First-principles data

[DFT (PBEsol)] orthorhombic ScSbGa2O6 [Pcc2] (remark: doubtful: the cell and its end members may not have kept one structure): energy of mixing from ScGaO3 and SbGaO3 in the Pcca structure = 20.58 meV/atom